Simulation summary

| Formula | Symmetry | Case | Functional | Formation energy [eV] |
|---|---|---|---|---|
| Al2Te3 | No. 146 | neutral vacant Te site (site 3 of 4), Al-rich environment, 30 atoms per supercell | SevenNet-0+D3(BJ) (machine-learned potential) | 1.73 |